DFT results

crystal  theory  remark  result
Pnma HfSi(110) on P42/m PdS(101)  r2SCAN+rVV10 with HSE06 band edges  this method failed a lab check: a barrier's change between two metals on one substrate  φ_Bn -0.131 eV; φ_Bp 1.01 eV
Fd-3m ZnGa2O4(111) on Fd-3m MgAl2O4(111), fit 3  r2SCAN+rVV10 with HSE06 band edges  -  valence band offset of ZnGa₂O₄ with respect to MgAl₂O₄ 0.426 eV; conduction band offset of ZnGa₂O₄ with respect to MgAl₂O₄ -2.43 eV